With r²SCAN, we obtain for NaBaP (No. 189) (remark: without LO-TO splitting) a top optical phonon of 212 cm⁻¹.

Calculations on Ba₂InAlO₅ (No. 194) with r²SCAN yield a net moment of 0.0 μB per atom.

Calculations on Rb6Zn2O5 (C2/m) with r²SCAN+rVV10 yield an energy of formation of -1.4 eV per atom.

With AMSET (r²SCAN's bands fitted to HSE06's, with spin-orbit coupling), we obtain for InSi₂SCl (No. 156) (temperature: 300, bands: hse06, carriers: electrons, doping: 19) a mobility of electrons at 300 K by AMSET of 227 cm²/(V s), a mobility of electrons at 300 K by AMSET along the second-best axis of 245 cm²/(V s), a share of polar phonons in the pure crystal's scattering of electrons at 300 K of 96 %, a rate at which polar phonons scatter electrons in the pure crystal at 300 K of 24.8 per ps, a mobility with 10¹⁹ electrons per cm³ at 300 K by AMSET of 167 cm²/(V s) and a conductivity with 10¹⁹ electrons per cm³ at 300 K by AMSET of 268 S/cm.

With r²SCAN, we obtain for KLi₃I₄ (No. 121) a density of 3.35 g/cm³ and a cohesive energy of 2.75 eV/atom.

Calculations on cesium hexaiodozirconate (No. 164) with r²SCAN+rVV10 yield a net moment of 0.0 μB per atom.

Calculations on HfZn₃ (No. 221) with r²SCAN+rVV10 yield an energy of formation of -0.2 eV per atom.

With PBEsol, at 300 K with vibrations, we obtain for V5P3 (P63/mcm) a volume at 300 K with vibrations by PBEsol of 12.24 Å³ per atom.

Calculations on CsRuPt₃P₂ (No. 139) with r²SCAN yield a spin polarisation of the current, negative for the minority spin of 0.0 %, a lowest plasma frequency of any direction of 0.63 eV, a highest plasma frequency of any direction of 3.68 eV, a resistivity times mean free path of 22.3 10⁻¹⁶ Ω m², a resistivity times mean free path, along the best axis of 15.2 10⁻¹⁶ Ω m² and a resistivity times mean free path, along the worst axis of 293.1 10⁻¹⁶ Ω m².

Calculations on Na₂PtP (No. 63) with PBEsol yield a computed band gap of 0.0 eV.

With r²SCAN, we obtain for InGaS2 (P63mc) a computed least direct gap of 1.59 eV.

Calculations on CaMg₂Cu₂ (No. 139) with PBEsol yield a resistivity at 300 K of 6 μΩ cm.

Calculations on KPbBiF₈ (No. 82) with r²SCAN yield a density of 5.73 g/cm³ and a cohesive energy of 3.59 eV/atom.

Calculations on CaIn₂Sn₂ (No. 65) (wavelength: 300, thickness: 10) with PBE yield a least plasma energy over polarisations of 5.01 eV, a reflectance at 300 nm of 70 %, a plasmonic quality −ε1/ε2 at 300 nm of 1.51, a lightness L* of 93, a redness a* of -1 and a yellowness b* of 3.

With r²SCAN+rVV10, from the optical spectrum, we obtain for thorium monotelluride (No. 187) a plasma energy of the free electrons of 1.52 eV.

With r²SCAN, we obtain for RhPdH₂ (No. 166) an energy of formation of 0.0 eV per atom.

Calculations on Hg(OH)F (Pmn21) with r²SCAN+rVV10 yield a lowest optical vibration at Γ of 31 cm⁻¹, a highest vibration at Γ, with the longitudinal shift of 3407 cm⁻¹ and a mean frequency of the polar vibrations of 115 cm⁻¹.

Calculations on SrCa2(O2)3 (C2) with HSE06 yield a computed least direct gap of 5.63 eV.

With PBEsol, we obtain for B2 PdAl an energy of formation of -0.9 eV per atom. Experiment gives PdAl (phase not stated) a formation enthalpy of -185 kJ/mol.

Calculations on BaPaNi₂P₂ (No. 164) (wavelength: 633, thickness: 10) with r²SCAN, from the optical spectrum yield a plasma energy of the free electrons of 1.87 eV.

Calculations on Hg₂AsCl (No. 10) with r²SCAN+D4 yield a density-of-states mass of the electrons of 0.13 mₑ, an electrons' least distance to the next band, among the states near their edge of 1.31 eV, an electron mass in the lightest direction of 0.05 mₑ, an electron mass in the heaviest direction of 0.27 mₑ, an electrons' distance to the next band at their edge of 1.44 eV and a density-of-states mass of the holes of 0.80 mₑ.

Calculations on CuZrS₂ (No. 156) with r²SCAN yield a net moment of 0.0 μB per atom.

With r²SCAN+rVV10 with independent particles and G0W0's gap, at 1550 nm, we obtain for Zn₄SbPI₂ (No. 82) (gap: G0W0, wavelength: 1550, thickness: 500) a refractive index at 1550 nm, if that lies below the direct gap of 2.60 and a birefringence at 1550 nm, if that lies below the direct gap of 0.024.

Calculations on InGeTe₃ (No. 148) with r²SCAN+rVV10 yield a computed excess of a free layer's least direct gap over its band gap of 0.00 eV, a depth of a free layer's highest filled level below the vacuum's of 5.54 eV, a step in the vacuum level across a free layer of 0.00 eV, a computed excess of a free layer's band gap over the crystal's of 0.44 eV and a net moment of a free layer of 0 μB per nm².